First-principles data

When Zn on Si's site next to interstitial Co in diamond cubic Si in Fd-3m (charge -1, spin 1, about C3v symmetry, nucleus: Si with 4 Si at 2.34 to 2.37 Å, 4.44 Å from the atom with the most spin, mean of 6 alike) is calculated with DD-PBE0 on HSE06 geometries (remark: the isotropic part lacks core polarization), the isotropic hyperfine interaction with the ²⁹Si nucleus is -6.17 MHz and the b(²⁹Si) (A∥ = a + 2b) is -0.70 MHz.
We ran DD-PBE0 on HSE06 geometries on a defect pair of carbon-site sulfur and silicon-site gallium in 4H-carborundum in P6$_{3}$mc (4H polytype, charge 0, spin 1/2, on the hexagonal site of C and the hexagonal site of Si, about C1 symmetry, nucleus: Si with 3 C at 1.83 to 1.84 Å and 1 S at 2.19 Å, with the most spin) (remark: may not be the lowest state of this charge; the cell is far too small for this state; sensitive to the k-mesh; the isotropic part lacks core polarization) and found that its isotropic hyperfine interaction with the ²⁹Si nucleus is -23.9 MHz and its b(²⁹Si) (A∥ = a + 2b) is -13.1 MHz.
When Hf on Si's site next to Zr on Si's site in alpha-quartz SiO2 in P3221 (charge +1, spin 1/2, about C1 symmetry, nucleus: Si with 4 O at 1.60 to 1.62 Å, 3.28 Å from the atom with the most spin) is calculated with HSE06 (remark: the isotropic part lacks core polarization), the isotropic hyperfine interaction with the ²⁹Si nucleus is 1.47 MHz and the b(²⁹Si) (A∥ = a + 2b) is -0.43 MHz.
When vanadium (V, which isn't a vacancy) on Hf's site in HfSiO4 in I41/amd (charge 0, spin 1/2, about D2d symmetry, nucleus: Si with 4 O at 1.63 Å, 3.55 Å from the atom with the most spin, mean of 4 alike) is calculated with HSE06 (remark: the isotropic part lacks core polarization), the isotropic hyperfine interaction with the ²⁹Si nucleus is 1.40 MHz and the b(²⁹Si) (A∥ = a + 2b) is 0.20 MHz.
We ran r2SCAN on HSE06 geometries on silicon-site manganese in zinc-blende SiGe (an ordered alloy, charge 0, spin 3/2, about C3v symmetry, nucleus: Si with 4 Ge at 2.40 to 2.41 Å, 3.92 Å from the atom with the most spin, mean of 6 alike) (remark: may be spin-contaminated; sensitive to the k-mesh; the isotropic part lacks core polarization) and found that its isotropic hyperfine interaction with the ²⁹Si nucleus is -3.55 MHz and its b(²⁹Si) (A∥ = a + 2b) is 0.49 MHz.
We ran PBEsol on HSE06 geometries on a defect pair of nitrogen-site oxygen and silicon-site hafnium in beta-trisilicon tetranitride (charge 0, spin 1/2, on the N site with 3 Si at a mean 1.73 Å, about Cs symmetry, nucleus: Si with 1 O at 1.70 Å and 3 N at 1.70 to 1.75 Å, 2.96 Å from the atom with the most spin) (remark: this charge is never the stable one; the isotropic part lacks core polarization) and found that its isotropic hyperfine interaction with the ²⁹Si nucleus is -15.1 MHz and its b(²⁹Si) (A∥ = a + 2b) is -1.32 MHz.
When a defect pair of the hydrogen interstitial and the hydrogen interstitial in zirconium(IV) silicate in I4$_{1}$/amd (charge +1, spin 1/2, about C1 symmetry, nucleus: Si with 4 O at 1.60 to 1.69 Å, 3.87 Å from the atom with the most spin) is calculated with PBEsol on HSE06 geometries (remark: this charge is never the stable one; the isotropic part lacks core polarization), the isotropic hyperfine interaction with the ²⁹Si nucleus is -7.75 MHz and the b(²⁹Si) (A∥ = a + 2b) is -0.28 MHz.
We ran PBEsol on HSE06 geometries on silicon-site cobalt in sinoite (disilicon dinitride oxide) (charge +1, spin 3, about C1 symmetry, nucleus: Si with 1 O at 1.61 Å and 3 N at 1.71 to 1.76 Å, 3.22 Å from the atom with the most spin, mean of 2 alike) (remark: not a gapped ground state in this method; the isotropic part lacks core polarization) and found that its isotropic hyperfine interaction with the ²⁹Si nucleus is 1.61 MHz and its b(²⁹Si) (A∥ = a + 2b) is -0.43 MHz.